* SrPb3Ti4O12 (No. 38), neutral O vacancy (site 3 of 5), 40-site supercell, all Δμ = 0 relative to the elemental phases: GGA-PBEsol ΔEf 5.14 eV
* CaTa2O6 (No. 12), neutral O self-interstitial, 36-site supercell, all Δμ = 0 relative to the elemental phases: GGA-PBEsol ΔEf 0.71 eV
* Ti2FeRh5B2 (No. 127), neutral Rh vacancy (4-fold site), 40-site supercell, all Δμ = 0 relative to the elemental phases: GGA-PBEsol ΔEf 2.00 eV
* TiSn4S2Se8 (No. 156), neutral Se-on-S antisite defect (site 1 of 2), 60-site supercell, all Δμ = 0 relative to the elemental phases: SevenNet-0+D3(BJ) (machine-learned potential) ΔEf 0.19 eV
* Pt5NiGeSi2 (C2), neutral Si-on-Ge antisite, 36-atom cell, from the pure elements: HSE (remark: doubtful: it includes the strain energy of another functional's geometry) ΔEf -0.76 eV
* Ca2IrPd3Ga4 (No. 115), neutral Ir-on-Pd antisite defect (4-fold site), 30-site supercell, all Δμ = 0 relative to the elemental phases: r2SCAN+SOC (remark: doubtful: it includes the strain energy of another functional's geometry) ΔEf 0.32 eV
* HfSbTe (No. 12), neutral Te vacancy, 30-site supercell, all Δμ = 0 relative to the elemental phases: HSE (remark: doubtful: it includes the strain energy of another functional's geometry) ΔEf 2.91 eV
* Li3BaNb4O12 (No. 204), neutral O vacancy, 40-site supercell, all Δμ = 0 relative to the elemental phases: HSE (remark: doubtful: it includes the strain energy of another functional's geometry) ΔEf 6.17 eV
* CsSnF2Br (No. 8), neutral interstitial Li atom, 35-site supercell, all Δμ = 0 relative to the elemental phases: GGA-PBEsol ΔEf -0.59 eV
* FeNi2GeO6 (No. 146), neutral Ge vacancy, 40-site supercell, all Δμ = 0 relative to the elemental phases: r²SCAN ΔEf 6.34 eV
* SrCuP (No. 187), neutral Cu-on-P antisite defect, 24-site supercell, all Δμ = 0 relative to the elemental phases: PET-OMAD-S (machine-learned potential) ΔEf 3.04 eV
* In4NAs2Sb (R3m), neutral Sb-on-In antisite (next to 1 As and 3 N), 32-atom cell, from the pure elements: r²SCAN ΔEf 1.13 eV